- Al4P2AsSb (Cm, #8): DFT-PBE E_f -0.42 eV/atom
- (1 0 0)-oriented InGa2Al2Sb5 surface (Imm2, #44), slab thickness = 6.7 Å: DFT-PBE theoretical smallest direct gap 0.405 eV
- zirconium titanate (Pmc2_1, #26): DFT-PBEsol volume 18.4 Å^3/atom
- AuCu5Sn6 (P-3m1, #164), In atom occupying a Sn lattice site (site 3 of 3), x_In = 16.7%: PBE+D3(BJ) density of states within about 0.4 eV of the Fermi energy 0.334 states/eV per atom
- Al8Se7S (P3m1, #156): PBE+D3(BJ) a-axis length 3.711 Å, unit-cell parameter c 32.35 Å
- Pt3Se4S2 (R3, #146), two-dimensional (2D) nanosheet, 2 ML: optB88-vdW cleavage energy E_cl 0.46 J m-2
- NaSbTe2 (P3m1), (11-20) surface, 15.6 Å film: PET-OMAD-S (machine-learned potential) (remark: doubtful: the cells may differ in a second way, such as a distortion that only some of them made, so their differences needn't come from the stated change) specific surface energy 0.05 J m-2
- boron nitride, S atom occupying a N lattice site in a sheet, 1 out of 16: DFT-r2SCAN a-axis length 2.503 Å, vertical height h between the lowest and highest atoms 1.527 Å, ⟨d_NN⟩ (dopant site, 3-fold coordination) 1.905 Å, relative change in area per atom 0.193 %